We ran r2SCAN on Sc3RuGa3Sn2 intermetallic (P-62m) and found that its reflectance (450 nm) is 55 %, its reflectance (550 nm) is 50 %, its reflectance (633 nm) is 47 % and its reflectance (650 nm) is 48 %.
We ran r2SCAN on Ag8CuF6 (silver copper fluoride) (P-1) and found that its nearest neighbours (Cu–F) is 1.91 Å and its nearest neighbours (Ag–F) is 2.34 Å.